## HgZn5S6 in P3m1, trigonal, neutral S interstitial (S(i)), 48-site supercell, all Δμ = 0 relative to the elemental phases
HSE results
remark: doubtful: it includes the strain energy of another functional's geometry
formation enthalpy: 2.29 eV

## MnIrPt2 in P4/mmm, tetragonal, neutral Mn-on-Pt antisite (Mn(Pt)), 32-site supercell, all Δμ = 0 relative to the elemental phases
r²SCAN results
formation enthalpy: -0.52 eV

## Fe3Co5 in R-3m, rhombohedral, neutral B in an interstitial position (B(i)), 32-atom host supercell, Fe-rich regime
PET-OMat-S (machine-learned potential) results
formation enthalpy: 1.07 eV

## Sr2MgIr3Sb4 in P-4m2, tetragonal, neutral Sb-on-Ir antisite (Sb(Ir)) (4-fold site), 30-site supercell, all Δμ = 0 relative to the elemental phases
r2SCAN+SOC results
remark: doubtful: it includes the strain energy of another functional's geometry
formation enthalpy: 0.22 eV

## Sr3PbTe4 in Pmmm, orthorhombic, neutral H in an interstitial position (H(i)), 32-site supercell, all Δμ = 0 relative to the elemental phases
HSE results
remark: doubtful: it includes the strain energy of another functional's geometry
formation enthalpy: 1.83 eV

## TaNbPd in P4/nmm, tetragonal, neutral Ta vacancy (V(Ta)), 24-site supercell, all Δμ = 0 relative to the elemental phases
PET-MAD-S 1.6 (machine-learned potential) results
formation enthalpy: 2.72 eV

## MgCd3S3Te in Cm, monoclinic, neutral S vacancy (V(S)) (site 4 of 6), 32-site supercell, all Δμ = 0 relative to the elemental phases
r²SCAN results
formation enthalpy: 2.95 eV

## Zr2TaSe5Te in P1, triclinic, neutral Ta interstitial (Ta(i)), 36-site supercell, all Δμ = 0 relative to the elemental phases
rVV10 results
formation enthalpy: 0.58 eV

## Nb3Cu in P4/nmm, neutral Nb vacancy (next to 5 Cu and 4 Nb), 32-atom cell, Cu-rich
vdW-DF2 results
remark: doubtful: it includes the strain energy of another functional's geometry
formation enthalpy: 1.45 eV

## Cd5HgSe4Te2 in Cm, monoclinic, neutral Se vacancy (V(Se)) (site 4 of 4), 36-site supercell, all Δμ = 0 relative to the elemental phases
GGA-PBEsol results
formation enthalpy: 2.58 eV

## RbNaIrF6 in P312, neutral Na interstitial, 27-atom cell, from the pure elements
DFT-LDA results
remark: doubtful: it includes the strain energy of another functional's geometry
formation enthalpy: -3.55 eV

## In9Sn2Bi in P4/mmm, tetragonal, neutral In vacancy (V(In)) (site 1 of 4), 24-site supercell, all Δμ = 0 relative to the elemental phases
PET-MAD-S 1.6 (machine-learned potential) results
formation enthalpy: 0.15 eV

## Ta4WRu3 in I4/mmm, tetragonal, neutral Ru vacancy (V(Ru)) (14-fold site), 32-site supercell, all Δμ = 0 relative to the elemental phases
r²SCAN results
formation enthalpy: 1.98 eV

## elpasolite-type K2LiFeF6 in Fm-3m, neutral Li interstitial, 30-atom cell, from the pure elements
HSE results
remark: doubtful: it includes the strain energy of another functional's geometry
formation enthalpy: -0.52 eV

## Cd7Se6Te in R3m, rhombohedral, neutral Cd vacancy (V(Cd)) (site 7 of 7), 42-site supercell, all Δμ = 0 relative to the elemental phases
DFT-LDA results
formation enthalpy: 3.15 eV

## Hf3VC2As2 in P3m1, trigonal, neutral H in an interstitial position (H(i)), 32-site supercell, all Δμ = 0 relative to the elemental phases
r²SCAN results
formation enthalpy: 0.53 eV

## La2Au3Zn4Ga in P-4m2, neutral Au vacancy (4-fold site), 30-atom cell, from the pure elements
r2SCAN+SOC results
remark: doubtful: it includes the strain energy of another functional's geometry
formation enthalpy: 1.38 eV

## Ga9NAs8 in P31m, trigonal, neutral As-on-Ga antisite (As(Ga)) (site 1 of 4), 36-site supercell, all Δμ = 0 relative to the elemental phases
DFT-LDA results
remark: doubtful: it includes the strain energy of another functional's geometry
formation enthalpy: 1.51 eV

## YCoIn5 in P4/mmm, neutral In-on-Y antisite, 28-atom cell, from the pure elements
GGA-PBEsol results
formation enthalpy: 3.14 eV

## Ta3MoAs4P4 in Cm, monoclinic, neutral Ta vacancy (V(Ta)) (next to 5 As, 3 P and 3 Ta), 36-site supercell, all Δμ = 0 relative to the elemental phases
SCAN+rVV10 results
remark: doubtful: it includes the strain energy of another functional's geometry
formation enthalpy: 4.66 eV

## La4B2N5 in C2/m, monoclinic, neutral B vacancy (V(B)), 33-site supercell, all Δμ = 0 relative to the elemental phases
rSCAN results
remark: doubtful: it includes the strain energy of another functional's geometry
formation enthalpy: 3.26 eV

## Cu9ZnGa2 in P4/mmm, tetragonal, neutral Zn-on-Ga antisite (Zn(Ga)), 48-site supercell, all Δμ = 0 relative to the elemental phases
HSE results
remark: doubtful: it includes the strain energy of another functional's geometry
formation enthalpy: 0.10 eV

## CdSn6ZnO8 in Pm, monoclinic, neutral Sn vacancy (V(Sn)) (site 6 of 6), 32-site supercell, all Δμ = 0 relative to the elemental phases
HSE06+D3(BJ) results
remark: doubtful: it includes the strain energy of another functional's geometry
formation enthalpy: 2.20 eV

## SnZnSeTe in Cm, monoclinic, neutral Zn vacancy (V(Zn)), 36-site supercell, all Δμ = 0 relative to the elemental phases
DFT-LDA results
remark: doubtful: it includes the strain energy of another functional's geometry
formation enthalpy: 1.10 eV

## Fe4Co3Ni3 in Pm, monoclinic, neutral Fe vacancy (V(Fe)) (next to 2 Co, 6 Fe and 4 Ni), 40-site supercell, all Δμ = 0 relative to the elemental phases
r2SCAN+rVV10 results
remark: doubtful: it includes the strain energy of another functional's geometry
formation enthalpy: 1.72 eV

## Mg9InSn2 in P4/mmm, neutral H interstitial, 24-atom cell, from the pure elements
AM05 results
remark: doubtful: it includes the strain energy of another functional's geometry
formation enthalpy: 0.08 eV

## Ca2InBi5 in I4/mmm, tetragonal, neutral Ca-on-Bi antisite (Ca(Bi)) (next to 6 Bi, 4 Ca and 2 In), 32-site supercell, all Δμ = 0 relative to the elemental phases
r²SCAN results
formation enthalpy: -1.06 eV

## FeNiB in Pmma, orthorhombic, neutral B vacancy (V(B)) (next to 3 Fe and 6 Ni), 36-site supercell, all Δμ = 0 relative to the elemental phases
r2SCAN+rVV10 results
remark: doubtful: it includes the strain energy of another functional's geometry
formation enthalpy: 1.45 eV

## HfPt4Se10 in P-3m1, trigonal, neutral Pt interstitial (Pt(i)), 45-site supercell, all Δμ = 0 relative to the elemental phases
mBEEF results
remark: doubtful: it includes the strain energy of another functional's geometry
formation enthalpy: 1.03 eV

## Ca3YNi8 in Cm, neutral Ca-on-Ni antisite (site 2 of 4), 36-atom cell, from the pure elements
SOGGA results
remark: doubtful: it includes the strain energy of another functional's geometry
formation enthalpy: 2.00 eV

## HfZrGa6 in P4/mmm, tetragonal, neutral Ga vacancy (V(Ga)) (next to 8 Ga, 2 Hf and 2 Zr), 32-site supercell, all Δμ = 0 relative to the elemental phases
GGA-PBEsol results
remark: doubtful
formation enthalpy: 0.50 eV

## HfTi2VSi8 in P1, triclinic, neutral vanadium-on-Si antisite (next to 2 Hf, 2 Si and 4 Ti), 36-site supercell, all Δμ = 0 relative to the elemental phases
GGA-PBEsol results
formation enthalpy: 1.20 eV